formula, symmetry, system, method, remark, isotropic ⁵⁹Co hyperfine coupling a [MHz], axial ⁵⁹Co hyperfine coupling b (A∥ = a + 2b) [MHz]
diamond cubic silicon, Fd-3m, "defect pair of a substitutional tin atom and an interstitial cobalt atom, charge +1, spin 1, about C2v symmetry, nucleus: Co with 9 Si at 2.40 to 2.77 Å and 1 Sn at 2.85 Å, part of the defect and with the most spin", r2SCAN on HSE06 geometries, "transition-metal guests' couplings missed their lab check; the orbital term is left out, and may be large; in a test radical the isotropic part was over 25% off the all-electron value", -85.9, -2.31